Simulation summary

Cr on Y's site in YAG (Y3Al5O12) (Ia-3d) was studied in DD-RSH-CAM, where its nearest-neighbor Cr-O distance (charge state +3) equals 1.89 Å, its distance of the Cr atom from the lattice site, charge +3 equals 0.60 Å, its nearest-neighbor Cr-O distance (charge state +2) equals 1.88 Å, its distance of the Cr atom from the lattice site, charge +2 equals 0.62 Å, its nearest-neighbor Cr-O distance (charge state 0) equals 1.97 Å and its distance of the Cr atom from the lattice site, charge 0 equals 0.58 Å.